Computed values

* As2Co4Hf in P42/mnm, tetragonal, Ga substitutional on As, substituted fraction x = 1/8: r2SCAN substitutional energy 0.53 eV
* C6NbSi3Ta2 in P3m1, trigonal, Ge substitutional on C (site 6 of 6), substituted fraction x = 1/24: rev-vdW-DF2 DOS within ~0.4 eV of E_F 0.228 states/eV per atom
* Al2Ni3Pt3 in Fmmm, orthorhombic: PBEsol DOS within ~0.4 eV of E_F 0.815 states/eV per atom, spin polarisation of the electronic states near the Fermi level -17.81 %, Hill-averaged shear modulus G_H 100.1 GPa, E_VRH 261.6 GPa, max. atomic spin moment m_s 0.348 μB, polycrystalline Poisson's ratio ν (Hill average) 0.306
* Ni2P2Yb in Fmmm, orthorhombic: PBEsol (remark: doubtful: it relaxed to a cell whose proportions differ from the given one's by over 8%) DOS within ~0.4 eV of E_F 1.804 states/eV per atom, Hill-averaged shear modulus G_H 84.71 GPa, E_VRH 214.1 GPa, elastic stiffness coefficient c11 267.3 GPa, elastic stiffness coefficient c12 57.40 GPa, elastic stiffness coefficient c13 112.8 GPa
* Al4Ge2NiY in R-3m, rhombohedral: SevenNet-0 (machine-learned potential) formation energy per atom -0.52 eV per atom
* BaInPt2 in R-3m, rhombohedral, (11-20) facet, t_film = 9.3 Å: AM05 (remark: doubtful: it includes the strain energy of another functional's geometry) specific surface energy 0.97 J m-2
* plumbous iodide (PbI2), 2D form: HSE06 calculated largest spacing between adjacent energy levels near the Fermi level 3.275 eV, calculated energy gap between occupied and unoccupied states 3.275 eV
* FePd4 in I4/m, (110) surface, 12.9 Å film: PBEsol magnetic moment per atom 0.91 μB/atom
* TiAu3Zn3 in R-3: r2SCAN (remark: doubtful) atomic volume 16.9 Å3/atom
* ScInSe2 in R3m, (11-20) surface, 9.6 Å film: r2SCAN VBM depth below vacuum 4.82 eV
* Nb2S6V in Cm, monoclinic: r2SCAN+D3(BJ) atomic volume 19.0 Å3/atom
* FePd3Cu in Cmcm, (110) surface, 7.6 Å film: PBEsol DOS within ~0.2 eV of E_F 0.714 states/eV per atom, max. atomic spin moment m_s 3.308 μB